r2SCAN run on CaSbF6 (space group R-3) finished: average atomic basin volume of calcium from Bader analysis = 12.1 Å3, average atomic basin volume of antimony from Bader analysis = 11.5 Å3, average atomic basin volume of fluorine from Bader analysis = 18.0 Å3
HSE06 run on CeCl6KTl2 (space group #14) finished: calculated direct band gap = 4.67 eV
r2SCAN run on MgTi2Sn (space group P4/mmm) finished: number of electrons in occupied 3d states per Ti atom = 3.0, mean energy of the filled titanium 3d states measured from the Fermi level = -1.38 eV, number of electrons in occupied 5s states per Sn atom = 1.5, mean energy of the filled tin 5s states measured from the Fermi level = -8.22 eV, number of electrons in occupied 5p states per Sn atom = 3.6, mean energy of the filled tin 5p states measured from the Fermi level = -3.12 eV
r2SCAN run on Li4NaO6Re (space group #12) finished: r2SCAN band gap before spin-orbit correction = 2.72 eV
r2SCAN run on BaAu3Ga2 (space group Cmcm) finished: NN Au–Ga separation = 2.56 Å, NN Ba–Au separation = 3.46 Å
r2SCAN run on CaF3Rb (space group #221) finished: Vzz at the Rb nucleus = 0.00 ×10²¹ V/m², Vzz at the Ca nucleus = 0.00 ×10²¹ V/m², Vzz at the F nucleus = 0.28 ×10²¹ V/m², F quadrupolar asymmetry parameter ηQ = 0.00
r2SCAN run on La2IrZn3Ga4 (space group P-4m2) finished: NN Zn–Ga separation = 2.51 Å, NN Ir–Ga separation = 2.53 Å, NN La–Ga separation = 3.27 Å
r2SCAN run on CeFe2Si2 (space group #139) finished: heat of formation = -0.51 eV/atom
r2SCAN run on IrNiZr2 (space group #38) finished: width of the photon-energy range with hyperbolic dispersion = 0.00 eV, interband ε2 averaged over 800–2500 nm = 42
r2SCAN run on AlCV2 MAX phase (space group #194) finished: lightness (L*) = 73, redness (a*) = -3, yellowness (b*) = -4, chroma (C*ab) = 5
HSE06 run on NpO6SrTa (space group #163) finished: calculated Eg = 2.97 eV
r2SCAN+rVV10 run on P2Te (space group #12) finished: Fermi-level DOS projected onto P 3p orbitals (per eV per P atom) = 0.14, Fermi-level DOS projected onto Te 5s orbitals (per eV per Te atom) = 0.012, Fermi-level DOS projected onto Te 5p orbitals (per eV per Te atom) = 0.59